DFT results

Crystal & Symmetry & System & Functional & Remark & Result \\
\hline
HfZrO$_4$ (hafnium zirconate) & Pc, no. 7 & Mg at the Hf position complexed with Si at the Hf position ($\mathrm{Mg_{Hf}}$–$\mathrm{Si_{Hf}}$), ordered alloy structure & HSE06 & the host may rearrange around Mg_Hf–Si_Hf(+1); a lower state of Mg_Hf–Si_Hf(+1) may be missing & μ$_{spin}$(q = +1) 1 Bohr magnetons \\
ZnO (zinc monoxide) & - & Au at the Zn position ($\mathrm{Au_{Zn}}$) & HSE06 & - & ZPL energy for hole capture by the -1 charge state 1.55 eV; relaxation energy for hole capture in charge state -1 0.65 eV; mean phonon energy E$_{ph}$ for capture of a hole by the -1 charge state 47 meV; classical activation barrier to radiationless hole capture at a centre of charge -1 0.31 eV; PL peak position for radiative hole capture by the -1 charge state 0.90 eV; emission FWHM at room temperature for hole capture in charge state -1 0.48 eV \\
BaY$_2$O$_4$ (barium yttrium oxide) & Pnma, no. 62 & neutral vacancy on the Y sublattice ($\mathrm{V_{Y}}$), Y-rich chemical potential, lattice site 4c, frac. coords. [0.07, 0.25, 0.39] & r2SCAN & - & E$_{form}$ 12.84 eV \\
La$_4$N$_2$Se$_2$S (001) & C2/m, no. 12 & terminated by Se over La, from the bulk band edges & r2SCAN & - & electron affinity χ 4.13 eV \\
LaMgPtGe$_2$ (101) & I$\bar{4}$m2, no. 119 & terminated by Mg over Ge & r2SCAN & - & WF 3.54 eV \\
La$_3$Pd$_5$Si (010) & Imma, no. 74 & terminated by LaPdSi over 2 Pd and, on the other side, terminated by 2 Pd over La & r2SCAN & - & mean surface energy γ 1.19 J/m^2; average isotropic surface stress (positive = tensile) 1.3 N/m \\
MgHg$_3$Te$_4$ (110) & P$\bar{4}$3m, no. 215 & terminated by Hg$_2$Te$_2$ over MgHgTe$_2$ and, on the other side, terminated by MgHgTe$_2$ over Hg$_2$Te$_2$ & r2SCAN+rVV10 & - & mean surface energy γ 0.30 J/m^2; average isotropic surface stress (positive = tensile) 0.3 N/m \\
MgBe$_2$Te$_3$ & Cc, no. 9 & Al at the Be position ($\mathrm{Al_{Be}}$), Wyckoff position 4a (0.5, 0.24, 0.99) & r2SCAN+rVV10 with HSE06 band edges & - & number of singly occupied orbitals in the +1 charge state 0.00; number of singly occupied orbitals in the 0 charge state 1; number of singly occupied orbitals in the -1 charge state 0.00 \\